First-principles data

1. BiGa$_2$AlS$_6$ [C2/c]: r2SCAN shifted to the HSE06 gap with spin–orbit coupling calculated absorption onset relative to the band gap 0.14 eV, photon energy hν at the 10 per micron onset of direct absorption 2.49 eV, direct absorption coefficient at 589 nm 1.5 per μm, ideal PCE at 0.5 μm absorber thickness (direct transitions only) 19.6 %
2. SnV2(PO4)3 [C2]: r2SCAN+U shifted to the HSE06 gap calculated absorption onset relative to the band gap 0.03 eV, photon energy hν at the 10 per micron onset of direct absorption 2.22 eV, direct absorption coefficient at 589 nm 6.1 per μm, ideal PCE at 0.5 μm absorber thickness (direct transitions only) 21.1 %
3. Na$_3$Cr$_3$SnSe$_8$ [R$\bar{3}$m]: r2SCAN shifted to the HSE06 gap calculated absorption onset relative to the band gap 0.24 eV, photon energy hν at the 10 per micron onset of direct absorption 2.25 eV, direct absorption coefficient at 589 nm 4.1 per μm, ideal PCE at 0.5 μm absorber thickness (direct transitions only) 13.8 %
4. Na$_2$YPuS$_4$ [P2/m]: r2SCAN shifted to the HSE06 gap calculated absorption onset relative to the band gap 0.26 eV, photon energy hν at the 10 per micron onset of direct absorption 3.22 eV, direct absorption coefficient at 589 nm 0.18 per μm, ideal PCE at 0.5 μm absorber thickness (direct transitions only) 15.3 %
5. Zr$_3$Pt$_4$Sb$_4$ [I$\bar{4}$2m]: r2SCAN shifted to the HSE06 gap calculated absorption onset relative to the band gap 0.57 eV, photon energy hν at the 10 per micron onset of direct absorption 2.18 eV, direct absorption coefficient at 589 nm 4.4 per μm, ideal PCE at 0.5 μm absorber thickness (direct transitions only) 15.4 %
6. Cs$_3$Cd$_2$GeCl$_9$ [P$\bar{3}$m1]: r2SCAN+rVV10 shifted to the HSE06 gap calculated absorption onset relative to the band gap 1.11 eV, photon energy hν at the 10 per micron onset of direct absorption 3.62 eV, direct absorption coefficient at 589 nm 0.00 per μm, ideal PCE at 0.5 μm absorber thickness (direct transitions only) 0.6 %
7. tetragonal silver tetraiodomercurate: r2SCAN shifted to the HSE06 gap with spin–orbit coupling calculated absorption onset relative to the band gap 0.05 eV, photon energy hν at the 10 per micron onset of direct absorption 2.84 eV, direct absorption coefficient at 589 nm 2.4 per μm, ideal PCE at 0.5 μm absorber thickness (direct transitions only) 21.9 %
8. K$_3$AlSb$_2$ [Ibam]: r2SCAN+rVV10 shifted to the HSE06 gap calculated absorption onset relative to the band gap 0.28 eV, photon energy hν at the 10 per micron onset of direct absorption 2.05 eV, direct absorption coefficient at 589 nm 10 per μm, ideal PCE at 0.5 μm absorber thickness (direct transitions only) 21.8 %
9. RbAgMnBr$_6$ [P312]: r2SCAN+U+rVV10 shifted to the HSE06 gap calculated absorption onset relative to the band gap 0.18 eV, photon energy hν at the 10 per micron onset of direct absorption 0.79 eV, direct absorption coefficient at 589 nm 15 per μm, ideal PCE at 0.5 μm absorber thickness (direct transitions only) 12.9 %
10. ordered W$_{0.25}$Mo$_{0.75}$Se$_2$ [P$\bar{6}$m2]: r2SCAN+rVV10 shifted to the HSE06 gap calculated absorption onset relative to the band gap 0.45 eV, photon energy hν at the 10 per micron onset of direct absorption 1.98 eV, direct absorption coefficient at 589 nm 13 per μm, ideal PCE at 0.5 μm absorber thickness (direct transitions only) 19.7 %
11. Na$_2$GeAs$_2$ [Ibam]: r2SCAN+rVV10 shifted to the HSE06 gap calculated absorption onset relative to the band gap 0.68 eV, photon energy hν at the 10 per micron onset of direct absorption 2.04 eV, direct absorption coefficient at 589 nm 15 per μm, ideal PCE at 0.5 μm absorber thickness (direct transitions only) 16.0 %
12. NaBeCrS$_3$ [Cmcm]: r2SCAN shifted to the HSE06 gap calculated absorption onset relative to the band gap 0.10 eV, photon energy hν at the 10 per micron onset of direct absorption 2.48 eV, direct absorption coefficient at 589 nm 0.00 per μm, ideal PCE at 0.5 μm absorber thickness (direct transitions only) 13.4 %
13. Na2BiAsTe4 [P2/m]: r2SCAN shifted to the HSE06 gap with spin–orbit coupling calculated absorption onset relative to the band gap 0.22 eV, photon energy hν at the 10 per micron onset of direct absorption 1.38 eV, direct absorption coefficient at 589 nm 37 per μm, ideal PCE at 0.5 μm absorber thickness (direct transitions only) 25.1 %
14. SrFePoO$_6$ [C2]: r2SCAN+U shifted to the HSE06 gap calculated absorption onset relative to the band gap 0.10 eV, photon energy hν at the 10 per micron onset of direct absorption 2.31 eV, direct absorption coefficient at 589 nm 4.3 per μm, ideal PCE at 0.5 μm absorber thickness (direct transitions only) 16.9 %
15. AgCO$_3$ [C2/c]: r2SCAN shifted to the HSE06 gap calculated absorption onset relative to the band gap 0.06 eV, photon energy hν at the 10 per micron onset of direct absorption 1.88 eV, direct absorption coefficient at 589 nm 66 per μm, ideal PCE at 0.5 μm absorber thickness (direct transitions only) 24.4 %
16. Li2UPuN4 [I-4m2]: r2SCAN shifted to the HSE06 gap calculated absorption onset relative to the band gap 0.38 eV, photon energy hν at the 10 per micron onset of direct absorption 2.46 eV, direct absorption coefficient at 589 nm 0.00 per μm, ideal PCE at 0.5 μm absorber thickness (direct transitions only) 12.8 %